Relaxed structures from a DFT study of an ordered monolayer of the sulfonic acid C10H5F17O3S (R-SO3H → RSO3* + ½ H2, R = 1H,1H,2H,2H-perfluorodecyl) on bare Mo(110)

They can include metastable forms, forms that only their symmetry keeps from distorting, and reference structures, such as a clean host or a free molecule. Many lattices were held, and may come from another functional. Learned potentials proposed many of the starting structures, and made any amorphous part.

A slab (10 C, 17 F, 4 H, 16 Mo, 3 O and 1 S atoms), relaxed in rev-vdW-DF2 with the first 8 atoms held:
51
Lattice="-5.4456 0 0 -0.9076 -5.1342 0 0 0 42" pbc="T T F"
Mo -5.446 -3.851 1
Mo -2.723 -3.851 1
Mo -3.63 -1.284 1
Mo -0.908 -1.284 1
Mo -4.538 -2.567 3.223
Mo -1.815 -2.567 3.223
Mo -2.723 0 3.223
Mo 0 0 3.223
Mo -5.439 -3.855 5.472
Mo -2.706 -3.864 5.472
Mo -3.637 -1.29 5.458
Mo -0.919 -1.272 5.453
Mo -4.56 -2.557 7.551
Mo -1.835 -2.565 7.639
Mo -3.619 -5.116 7.658
Mo -5.394 -0.043 7.657
O -1.01 -5.069 9.916
O -3.475 -4.805 9.894
O -1.986 -2.794 9.878
S -2.166 -4.217 10.285
C -2.211 -4.158 12.064
H -0.55 -2.743 12.09
H -3.052 -3.489 12.302
H -1.543 -0.04 12.414
H -5.557 -4.407 12.578
C -0.893 -3.635 12.641
C -1.124 -3.256 14.092
F -2.012 -2.192 14.154
F -4.772 -1.732 14.22
F -4.385 -3.861 14.746
F -1.701 -4.314 14.756
C -5.283 -2.834 14.862
C -5.488 -2.516 16.385
F -0.922 -1.477 16.49
F -3.612 -1.066 16.579
F -6.027 -3.628 16.957
F -3.347 -3.195 17.172
C -4.202 -2.131 17.193
C -4.498 -1.736 18.695
F -5.097 -0.513 18.696
F -2.323 -0.834 18.995
F -5.35 -2.652 19.24
C -3.226 -1.659 19.605
F -2.692 -2.91 19.721
F -4.88 -4.974 20.976
C -3.494 -1.115 21.05
F -1.295 -0.26 21.477
F -4.419 -1.917 21.653
C -2.247 -1.071 21.99
F -1.734 -2.304 22.181
F -2.635 -0.575 23.186

A slab (10 C, 17 F, 4 H, 16 Mo, 3 O and 1 S atoms), relaxed in rev-vdW-DF2 with the first 8 atoms held:
51
Lattice="5.4456 0 0 -1.8152 5.1342 0 0 0 42" pbc="T T F"
Mo 0.908 1.284 1
Mo 3.63 1.284 1
Mo 0 3.851 1
Mo 2.723 3.851 1
Mo 0 0 3.223
Mo 2.723 0 3.223
Mo -0.908 2.567 3.223
Mo 1.815 2.567 3.223
Mo -0.014 3.861 5.425
Mo 0.911 1.287 5.474
Mo 3.646 1.271 5.467
Mo 2.721 3.847 5.475
Mo 1.784 2.591 7.533
Mo -1.759 5.084 7.641
Mo 2.723 0.023 7.667
Mo 4.533 2.559 7.661
O 5.343 0.024 9.866
O 2.888 0.323 9.92
O 4.401 2.317 9.892
S 4.215 0.892 10.283
H 2.096 3.89 12.039
C 4.294 0.914 12.064
H -0.083 1.072 12.279
H 3.745 1.803 12.401
C 1.939 4.76 12.697
H 0.857 4.846 12.88
F 3.883 3.871 13.738
C 2.672 4.496 14.007
F 1.557 2.444 14.35
F 4.787 0.546 14.638
C 1.871 3.612 15.008
F 0.711 4.279 15.293
F 3.651 2.452 16.076
C 2.589 3.261 16.36
F 1.133 1.435 16.823
F 3.05 4.416 16.915
C 1.673 2.539 17.415
F 0.668 3.392 17.771
F 3.383 1.179 18.381
C 2.427 2.093 18.723
F 0.892 0.353 19.267
F 3.034 3.186 19.265
C 1.501 1.444 19.815
F 0.543 2.347 20.184
F 3.199 0.06 20.788
C 2.25 0.987 21.115
F 2.862 2.063 21.686
F -1.114 4.385 21.733
C 1.333 0.345 22.209
F 0.411 1.227 22.652
F 0.298 5.109 23.25

A slab (10 C, 17 F, 4 H, 16 Mo, 3 O and 1 S atoms), relaxed in rev-vdW-DF2 with the first 8 atoms held:
51
Lattice="5.4456 0 0 -1.8152 5.1342 0 0 0 42" pbc="T T F"
Mo 0.908 1.284 1
Mo 3.63 1.284 1
Mo 0 3.851 1
Mo 2.723 3.851 1
Mo 0 0 3.223
Mo 2.723 0 3.223
Mo -0.908 2.567 3.223
Mo 1.815 2.567 3.223
Mo -0.008 3.869 5.432
Mo 0.902 1.286 5.48
Mo 3.637 1.275 5.465
Mo 2.728 3.85 5.473
Mo 1.796 2.533 7.542
Mo -1.765 5.041 7.637
Mo 2.698 0.05 7.655
Mo -0.915 2.609 7.672
O 2.263 5.068 9.467
O -0.705 2.288 9.858
S 4.126 1.085 10.496
H 0.724 0.125 11.129
O 2.842 1.312 11.119
C -0.14 0.502 11.699
H 2.572 3.678 12.039
H 0.169 1.397 12.258
C 2.84 4.587 12.602
H 1.924 5 13.054
F -0.619 3.411 13.232
C 3.787 4.193 13.722
F 0.742 0.173 14.278
F 2.563 2.253 14.28
C 3.058 3.398 14.852
F 2.002 4.165 15.271
F -0.543 2.154 15.688
C 3.919 3.007 16.105
F -0.949 4.134 16.608
F 2.494 1.208 16.748
C 3.102 2.317 17.259
F 2.145 3.19 17.69
F 4.907 0.985 18.091
C 3.969 1.889 18.502
F -0.842 2.992 18.991
F 2.509 0.128 19.178
C 3.138 1.237 19.666
F 2.193 2.129 20.09
F 3.078 4.993 20.533
C 3.984 0.805 20.912
F 4.653 1.885 21.407
F 0.645 4.246 21.694
C 3.148 0.204 22.091
F 2.28 1.114 22.584
F 2.186 4.977 23.076

A slab (10 C, 17 F, 4 H, 20 Mo, 3 O and 1 S atoms), relaxed in rev-vdW-DF2 with the first 10 atoms held:
55
Lattice="-6.3532 2.5671 0 -0.9076 -5.1342 0 0 0 42" pbc="T T F"
Mo -2.723 -3.851 1
Mo -6.353 -1.284 1
Mo -3.63 -1.284 1
Mo -0.908 -1.284 1
Mo -4.538 1.284 1
Mo -4.538 -2.567 3.223
Mo -1.815 -2.567 3.223
Mo -5.446 0 3.223
Mo -2.723 0 3.223
Mo 0 0 3.223
Mo -3.623 -1.298 5.441
Mo -2.711 -3.864 5.47
Mo -6.36 -1.271 5.453
Mo -0.915 -1.267 5.451
Mo -4.538 1.279 5.453
Mo -1.83 -2.562 7.631
Mo -4.562 -2.548 7.551
Mo -5.437 -0.004 7.559
Mo -2.736 0.023 7.654
Mo -6.287 2.53 7.661
O -1.008 -5.049 9.902
O -2.015 -2.787 9.872
O -2.564 0.315 9.894
S -2.171 -4.211 10.284
H -3.554 -2.5 12.002
C -2.128 -4.169 12.067
H -1.12 -3.793 12.294
F -4.374 0.753 12.256
H -1.276 -0.081 12.4
C -3.194 -3.269 12.706
C -3.492 1.107 13.248
H -2.732 -2.74 13.552
F -5.612 -2.039 13.697
F -3.092 -0.067 13.87
F -6.386 0.88 14.094
C -5.166 -3.182 14.318
C -5.47 1.267 15.04
F -4.262 -2.824 15.282
F -1.354 -4.488 15.383
F -5.011 0.161 15.689
F -1.909 -1.583 16.073
C -6.21 2.192 16.081
F -6.203 -2.419 16.942
C -0.965 -1.1 16.932
F -3.064 -4.204 17.37
F -0.398 -2.145 17.602
F -3.806 -1.247 17.879
C -1.666 -0.179 17.998
C -2.849 -0.858 18.769
F -0.731 0.206 18.915
F -4.102 1.145 19.243
F -2.38 -1.958 19.429
C -3.56 0.053 19.828
F -4.552 -0.667 20.398
F -2.702 0.45 20.79

A slab (10 C, 17 F, 4 H, 20 Mo, 3 O and 1 S atoms), relaxed in rev-vdW-DF2 with the first 10 atoms held:
55
Lattice="-6.3532 2.5671 0 -0.9076 -5.1342 0 0 0 42" pbc="T T F"
Mo -2.723 -3.851 1
Mo -6.353 -1.284 1
Mo -3.63 -1.284 1
Mo -0.908 -1.284 1
Mo -4.538 1.284 1
Mo -4.538 -2.567 3.223
Mo -1.815 -2.567 3.223
Mo -5.446 0 3.223
Mo -2.723 0 3.223
Mo 0 0 3.223
Mo -3.637 -1.267 5.439
Mo -2.721 -3.845 5.453
Mo -6.345 -1.3 5.454
Mo -0.9 -1.295 5.455
Mo -4.551 1.295 5.467
Mo -4.526 -2.587 7.64
Mo -1.821 -2.561 7.558
Mo -5.429 0.001 7.631
Mo -2.698 -0.02 7.551
Mo -0.969 -5.091 7.662
O -4.674 -2.881 9.841
O -5.239 0.232 9.882
O -6.223 2.498 9.925
S -5.059 1.654 10.287
C -4.914 1.629 12.086
H -0.802 -4.335 12.171
H -4.78 -3.21 12.271
F -1.573 -1.186 12.402
H -5.028 0.577 12.382
C -6.787 -2.574 12.826
C -0.724 -0.75 13.394
F -2.898 -3.904 13.718
H -6.258 -2.108 13.671
F -6.657 0.685 14.079
F -3.664 -0.911 14.191
C -1.527 0.132 14.403
C -2.74 -0.541 15.136
F -1.548 -4.575 15.353
F -4.037 1.418 15.496
F -2.296 -1.659 15.776
F -5.495 -0.867 16.208
C -3.461 0.386 16.189
F -2.537 0.894 17.049
C -4.566 -0.332 17.052
F -5.806 1.686 17.412
F -3.976 -1.339 17.76
F -1.085 -3.008 17.983
C -5.294 0.611 18.082
C -6.471 -0.062 18.867
F -4.372 1.05 18.988
F -1.32 -0.601 19.361
F -6.006 -1.167 19.519
C -0.809 -1.714 19.935
F -1.821 -2.414 20.495
F -6.297 1.216 20.904

A slab (10 C, 17 F, 4 H, 20 Mo, 3 O and 1 S atoms), relaxed in rev-vdW-DF2 with the first 10 atoms held:
55
Lattice="-6.3532 2.5671 0 -0.9076 -5.1342 0 0 0 42" pbc="T T F"
Mo -2.723 -3.851 1
Mo -6.353 -1.284 1
Mo -3.63 -1.284 1
Mo -0.908 -1.284 1
Mo -4.538 1.284 1
Mo -4.538 -2.567 3.223
Mo -1.815 -2.567 3.223
Mo -5.446 0 3.223
Mo -2.723 0 3.223
Mo 0 0 3.223
Mo -6.36 -1.268 5.439
Mo -2.715 -3.868 5.455
Mo -3.622 -1.296 5.455
Mo -0.92 -1.272 5.467
Mo -4.536 1.288 5.452
Mo -5.419 -0.018 7.549
Mo -4.542 -2.563 7.557
Mo -1.795 -2.562 7.635
Mo -6.339 2.552 7.635
Mo -2.787 0.036 7.664
O -0.148 -0.255 9.833
O -1.547 -2.324 9.897
O -2.61 -0.092 9.925
S -1.418 -0.894 10.287
H -5.491 1.576 11.845
C -1.297 -0.855 12.07
H -1.455 0.204 12.327
H -2.131 -1.451 12.468
C -6.275 1.215 12.53
H -6.232 0.116 12.553
F -4.554 -3.068 13.577
F -6.998 -2.001 13.925
C -5.968 1.748 13.914
F -4.327 0.061 14.243
C -4.525 1.409 14.405
F -0.515 -1.31 14.831
F -2.888 -2.631 15.57
C -5.137 -3.357 15.903
F -5.536 -2.069 16.124
F -2.329 0.365 16.071
C -3.633 -3.488 16.33
F -4.973 0.941 16.681
F -1.058 -2.619 17.515
C -3.359 -3.157 17.843
F -3.678 -1.843 18.047
F -1.556 -4.699 18.121
C -1.874 -3.381 18.299
F -3.254 1.197 18.62
F -5.604 0.024 19.534
C -1.595 -3.013 19.797
F -1.863 -1.689 19.993
F -6.153 -2.002 20.191
C -6.478 -0.693 20.272
F -2.407 -3.755 20.605
F -6.378 -0.301 21.561

A slab (10 C, 17 F, 4 H, 24 Mo, 3 O and 1 S atoms), relaxed in rev-vdW-DF2 with the first 12 atoms held:
59
Lattice="-8.1684 0 0 -0.9076 -5.1342 0 0 0 42" pbc="T T F"
Mo -8.168 -3.851 1
Mo -5.446 -3.851 1
Mo -2.723 -3.851 1
Mo -6.353 -1.284 1
Mo -3.63 -1.284 1
Mo -0.908 -1.284 1
Mo -7.261 -2.567 3.223
Mo -4.538 -2.567 3.223
Mo -1.815 -2.567 3.223
Mo -5.446 0 3.223
Mo -2.723 0 3.223
Mo 0 0 3.223
Mo -5.451 -3.835 5.442
Mo -3.644 -1.272 5.449
Mo -8.16 -3.867 5.454
Mo -2.711 -3.856 5.45
Mo -6.367 -1.271 5.471
Mo -0.901 -1.294 5.458
Mo -7.244 -2.569 7.631
Mo -4.497 -2.587 7.559
Mo -1.826 -2.562 7.572
Mo -5.435 -0.022 7.643
Mo -2.732 -0.003 7.579
Mo -0.974 -5.09 7.658
O -7.059 -2.337 9.856
O -5.593 -0.315 9.854
O -8.053 -0.072 9.921
S -6.889 -0.915 10.276
H -5.356 -2.592 11.77
C -6.835 -0.987 12.057
F -3.909 -0.398 12.217
H -7.635 -5.084 12.409
H -7.831 -1.346 12.351
C -5.726 -1.925 12.567
F -2.929 -2.859 12.817
C -4.552 -1.165 13.159
H -6.132 -2.569 13.362
C -3.501 -2.119 13.816
F -1.718 -0.528 13.858
F -5.009 -0.289 14.134
F -0.627 -3.001 14.196
F -4.179 -2.969 14.653
C -2.37 -1.431 14.656
C -1.296 -2.421 15.245
F -7.686 -0.848 15.423
F -2.952 -0.77 15.694
F -6.777 -3.467 15.866
F -1.934 -3.394 15.952
C -8.397 -1.74 16.183
C -7.387 -2.742 16.851
F -5.536 -1.224 16.934
F -0.867 -1.068 17.18
F -4.616 -3.799 17.474
F -8.087 -3.591 17.658
C -6.271 -2.064 17.719
C -5.265 -3.056 18.396
F -6.858 -1.341 18.716
F -4.354 -2.325 19.079
F -5.898 -3.879 19.258

A slab (10 C, 17 F, 4 H, 24 Mo, 3 O and 1 S atoms), relaxed in rev-vdW-DF2 with the first 12 atoms held:
59
Lattice="-8.1684 0 0 -0.9076 -5.1342 0 0 0 42" pbc="T T F"
Mo -8.168 -3.851 1
Mo -5.446 -3.851 1
Mo -2.723 -3.851 1
Mo -6.353 -1.284 1
Mo -3.63 -1.284 1
Mo -0.908 -1.284 1
Mo -7.261 -2.567 3.223
Mo -4.538 -2.567 3.223
Mo -1.815 -2.567 3.223
Mo -5.446 0 3.223
Mo -2.723 0 3.223
Mo 0 0 3.223
Mo -2.737 -3.841 5.449
Mo -3.636 -1.269 5.444
Mo -8.163 -3.862 5.46
Mo -5.46 -3.84 5.472
Mo -6.346 -1.301 5.454
Mo -0.896 -1.29 5.451
Mo -0.918 -5.131 7.574
Mo -4.528 -2.59 7.645
Mo -1.823 -2.571 7.581
Mo -5.431 -0.002 7.631
Mo -2.681 -0.019 7.559
Mo -7.327 -2.523 7.662
O -6.154 -4.911 9.856
O -4.681 -2.894 9.859
O -7.141 -2.642 9.931
S -5.98 -3.491 10.28
H -3.508 -0.014 11.739
C -5.918 -3.572 12.062
F -3.024 -2.938 12.298
H -6.915 -3.923 12.363
H -5.797 -2.537 12.415
C -4.809 -4.52 12.555
F -1.089 -0.274 12.782
C -3.657 -3.766 13.195
H -4.311 -0.067 13.315
C -2.587 -4.728 13.812
F -0.817 -3.131 13.914
F -4.142 -2.952 14.207
F -6.992 -0.494 14.223
F -2.344 -0.494 14.606
C -1.472 -4.055 14.685
C -8.568 -5.048 15.272
F -6.784 -3.483 15.458
F -2.072 -3.42 15.731
F -4.953 -0.945 15.888
F -8.303 -0.886 15.977
C -7.499 -4.373 16.213
C -5.583 -0.246 16.879
F -4.667 -3.833 17.029
F -8.137 -3.702 17.211
F -2.782 -1.256 17.489
F -6.287 -1.118 17.66
C -5.394 -4.712 17.779
C -3.468 -0.574 18.431
F -6.001 -4.035 18.796
F -3.498 -4.988 19.166
F -4.096 -1.453 19.241

A slab (10 C, 17 F, 4 H, 24 Mo, 3 O and 1 S atoms), relaxed in rev-vdW-DF2 with the first 12 atoms held:
59
Lattice="-8.1684 0 0 -0.9076 -5.1342 0 0 0 42" pbc="T T F"
Mo -8.168 -3.851 1
Mo -5.446 -3.851 1
Mo -2.723 -3.851 1
Mo -6.353 -1.284 1
Mo -3.63 -1.284 1
Mo -0.908 -1.284 1
Mo -7.261 -2.567 3.223
Mo -4.538 -2.567 3.223
Mo -1.815 -2.567 3.223
Mo -5.446 0 3.223
Mo -2.723 0 3.223
Mo 0 0 3.223
Mo -5.458 -3.839 5.449
Mo -6.358 -1.268 5.443
Mo -2.716 -3.861 5.459
Mo -8.182 -3.839 5.471
Mo -3.619 -1.289 5.451
Mo -0.899 -1.3 5.455
Mo -3.642 -5.129 7.574
Mo -7.251 -2.591 7.645
Mo -4.547 -2.571 7.579
Mo -8.152 -0.005 7.631
Mo -5.404 -0.02 7.559
Mo -1.881 -2.523 7.658
O -8.879 -4.908 9.856
O -7.405 -2.891 9.852
O -1.697 -2.641 9.925
S -8.703 -3.487 10.277
H -6.243 -0.023 11.741
C -8.635 -3.562 12.057
F -5.724 -2.956 12.227
H -1.463 -3.914 12.361
H -8.516 -2.526 12.408
C -7.525 -4.508 12.55
F -3.801 -0.277 12.76
C -6.355 -3.751 13.154
H -7.02 -0.034 13.332
C -5.291 -4.711 13.782
F -3.519 -3.113 13.86
F -6.816 -2.903 14.149
F -1.517 -0.462 14.168
C -4.169 -4.032 14.641
F -5.049 -0.461 14.593
C -3.091 -5.022 15.222
F -1.315 -3.449 15.403
F -4.759 -3.39 15.688
F -7.66 -0.927 15.832
F -2.819 -0.865 15.926
C -2.023 -4.343 16.161
C -0.102 -0.212 16.824
F -7.338 -3.815 16.917
F -2.661 -3.675 17.161
F -5.484 -1.247 17.424
F -0.798 -1.069 17.626
C -8.065 -4.669 17.696
C -6.141 -0.527 18.358
F -8.653 -3.962 18.703
F -6.147 -4.931 19.054
F -6.765 -1.371 19.207
